When tetragonal CaMg$_{2}$NAs in P4/mmm, tetragonal is calculated with r²SCAN, the hole effective mass (harmonic mean over directions) is 0.172 m0.
When trigonal ordered ZnSe$_{0.25}$Te$_{0.75}$ in P3m1, trigonal is calculated with PBEsol+SOC (remark: doubtful: the gap is so narrow that the bands may be inverted), the hole effective mass (harmonic mean over directions) is 0.123 m0.
When monoclinic ordered BeSiP$_{0.5}$As$_{1.5}$ in C2, monoclinic is calculated with r²SCAN-L, the hole effective mass (harmonic mean over directions) is 0.262 m0.
When rhombohedral Al$_{5}$Bi$_{2}$AsSb$_{2}$ in R3m, rhombohedral is calculated with r²SCAN, the hole effective mass (harmonic mean over directions) is 0.126 m0.
We ran r²SCAN+D4 on monoclinic Sr$_{5}$AsP$_{7}$ in Cm, monoclinic and found that its hole effective mass (harmonic mean over directions) is 0.688 m0.
When Ca2ZrSnN4 in P2/m is calculated with TASK, the hole effective mass (harmonic mean over directions) is 0.470 m0.
When SrPbHf2O6 in Imm2 is calculated with r²SCAN, the hole effective mass (harmonic mean over directions) is 1.841 m0, the G$_{Hill}$ is 86.62 GPa, the Young's modulus (Voigt–Reuss–Hill average) is 222.5 GPa, the polycrystalline Poisson's ratio ν (Hill average) is 0.284 and the longitudinal wave speed c$_{L}$ in a polycrystal is 5.633 km s⁻¹.
We ran vdW-DF3-opt2 on trigonal ordered Cs$_{0.5}$Rb$_{0.5}$ZnP in P$\bar{3}$m1, trigonal and found that its hole effective mass (harmonic mean over directions) is 0.169 m0.
We ran MS-PBEl on tetragonal ordered Mg$_{0.5}$Zn$_{0.5}$KH$_{2}$F in I4/mmm, tetragonal and found that its hole effective mass (harmonic mean over directions) is 0.624 m0.
We ran PBEsol on orthorhombic ordered Ba$_{0.5}$Sr$_{0.5}$Sc$_{2}$S$_{2}$Se$_{2}$ in C222, orthorhombic and found that its hole effective mass (harmonic mean over directions) is 1.670 m0 and its highest Γ-point phonon frequency of the simulation cell is 374.3 cm^-1.
We ran r²SCAN-L on trigonal ordered Mg$_{2}$Si$_{0.5}$Ge$_{0.5}$O$_{4}$ in P3m1, trigonal and found that its hole effective mass (harmonic mean over directions) is 3.643 m0 and its alloy formation enthalpy from the P$\bar{3}$m1 parent compounds Mg$_{2}$SiO$_{4}$ and Mg$_{2}$GeO$_{4}$ is 1.313 meV per atom.
We ran LDA on cubic Ag$_{3}$VTe$_{4}$ in P$\bar{4}$3m, cubic and found that its hole effective mass (harmonic mean over directions) is 0.383 m0, its G$_{Hill}$ is 10.00 GPa, its Young's modulus (Voigt–Reuss–Hill average) is 26.50 GPa, its C$_{11}$ is 44.64 GPa and its C$_{12}$ is 15.65 GPa.